Na2ZnPbSn4 in P1, temperature: 600, bands: hse06, doping: 19
functional: Boltzmann transport at a constant relaxation time (r2SCAN's bands fitted to HSE06's, with spin-orbit coupling)
Seebeck coefficient with 10¹⁹ holes per cm³ at 600 K from the bands alone: 363 μV/K
conductivity mass with 10¹⁹ holes per cm³ at 600 K: 0.38 mₑ
complexity factor with 10¹⁹ holes per cm³ at 600 K: 3.7
peak power factor with holes at 600 K for 10 fs: 28.7 μW/(cm K²)
peak power factor with holes at 600 K for 10 fs along the best axis: 46.4 μW/(cm K²)
ratio of the best axis's peak power factor with holes at 600 K to the worst axis's at that doping: 2.5

InSbSi2Te6 in R3, temperature: 600, bands: hse06, doping: 19
functional: Boltzmann transport at a constant relaxation time (r2SCAN's bands fitted to HSE06's, with spin-orbit coupling)
Seebeck coefficient with 10¹⁹ holes per cm³ at 600 K from the bands alone: 499 μV/K
conductivity mass with 10¹⁹ holes per cm³ at 600 K: 1.09 mₑ
complexity factor with 10¹⁹ holes per cm³ at 600 K: 3.3
peak power factor with holes at 600 K for 10 fs: 33.7 μW/(cm K²)
peak power factor with holes at 600 K for 10 fs along the best axis: 39.1 μW/(cm K²)
ratio of the best axis's peak power factor with holes at 600 K to the worst axis's at that doping: 1.7